Computed values

RPBE run on isolated Co(ads) on biaxially strained Ni(111) (ε = −1.5%, compressive) finished: d_min(adatom–Ni) at the lowest-energy adsorption site = 2.29 Å, height above the topmost atom of the clean surface at the most stable adsorption site = 1.77 Å, Bader partial charge at the energetically preferred site = 0.21 e, adatom spin moment magnitude (Hirshfeld) at the preferred adsorption site = 2.21 μB, ΔE(hcp − fcc) = -0.013 eV